Simulation summary

hydroxylated alpha-phase Al2O3 (0001) with 15.3 × 10¹⁴ bridging OH groups per cm², Zr atom (in ClZr; bonded to Cl, and to 3 O of the surface) of the adsorbed product of the step O-H* + (O)2ZrCl2* → (O)3ZrCl* + HCl (earlier: ZrCl4 binds at O-H and loses Cl as HCl, then the grafted group loses Cl as HCl to another O-H), surface coverage 0.73 nm⁻²
functional: PBEsol ΔSCF on r2SCAN+rVV10 geometries
remark: its lab check passed, but had no case like this; its calibration, in a metal, may not carry over; the product may have lower forms; less sure for a transition metal in a compound
core-level Zr 3d5/2 binding energy (from the vacuum level of the adsorbate-free surface, calibrated to one measured line): 185.13 eV

H-terminated Si(100)-(2×1) (one H per dimer atom), etch step H2O2(g) → H2O (near the surface, with no covalent bond to it) + O (on the site's neighbour Si and the site's own Si), with the surface's Si-Si (the named bond) parted (the first reaction of H2O2 near the Si-Si back bond of (*Si)2(*SiH)Si(OH)), in-plane cell area of 1.18 nm²
functional: RPBE//r2SCAN+rVV10
remark: r2SCAN+rVV10 missed its lab check on barriers; a lower path may exist; another bond may react more easily
activation barrier (from the adsorbed state): 0.93 eV
transition-state energy (relative to the separated reactants): 0.90 eV
reverse barrier: 5.21 eV